First-principles data

When gaseous TiH2 (name: titanium dihydride) is calculated with CCSD(T)//ωB97X-D3(BJ) (remark: not checked against measurements; a ground state's spin is unsure; not a one-electron transition, so may not be a spectrum's first strong band), the anion VDE is 0.70 eV.
We ran r²SCAN-D4//ωB97X-D3(BJ) on gaseous Al(OH2) (name: aquaaluminium) (remark: not checked against measurements) and found that its vertical detachment energy of the rearranged anion is 1.14 eV.
We ran PBE0-D3(BJ)//ωB97X-D3(BJ) on gaseous SiH3(iPr-amd) (name: (N,N'-diisopropylacetamidinato)silane) (remark: not checked against measurements; the ion is at best metastable) and found that its anion VDE is 0.74 eV.
We ran ωB97M-V//ωB97X-D3(BJ) on gaseous BrCN (name: cyanogen bromide) (remark: not checked against measurements; unsure, as CCSD(T) disagrees) and found that its anion VDE is 3.89 eV.
When gaseous ZrCl(OH) (name: chloro(hydroxo)zirconium) is calculated with PBE0-D3(BJ)//ωB97X-D3(BJ) (remark: not checked against measurements), the anion VDE is 0.91 eV.
When gaseous GeMe2I2 (name: diiododimethylgermane) is calculated with PBE0-D3(BJ)//ωB97X-D3(BJ) (remark: not checked against measurements; probably a little low, as the bonds to iodine come out too short), the anion VDE is 2.49 eV.
We ran r²SCAN-D4//ωB97X-D3(BJ) on gaseous TaH (name: tantalum monohydride) (remark: not checked against measurements) and found that its anion VDE is 0.82 eV.
When gaseous Mo(NtBu)(NH2)2 (name: diamido(tert-butylimido)molybdenum) is calculated with r²SCAN-D4//ωB97X-D3(BJ) (remark: not checked against measurements), the anion VDE is 0.64 eV.
When gaseous AlCl3(thf) (name: trichloro(tetrahydrofuran)aluminium) is calculated with r²SCAN-D4//ωB97X-D3(BJ) (remark: not checked against measurements; the ion is at best metastable), the VDE of the anion (dissociated into weakly bound fragments) is 2.93 eV.
We ran ωB97M-V//ωB97X-D3(BJ) on gaseous RuOBr2 (name: dibromooxoruthenium) (remark: not checked against measurements; spin-contaminated) and found that its anion VDE is 3.38 eV.
When gaseous ZrF2(NMe2)2 (name: bis(dimethylamido)difluorozirconium) is calculated with B2GP-PLYP-D3(BJ)//ωB97X-D3(BJ) (remark: not checked against measurements; the ion is at best metastable), the anion VDE is 1.09 eV.
We ran ωB97M-V//ωB97X-D3(BJ) on gaseous CuCp(C2Me2) (name: (2-butyne)(cyclopentadienyl)copper) (remark: not checked against measurements; the ion is at best metastable) and found that its anion VDE is 2.10 eV.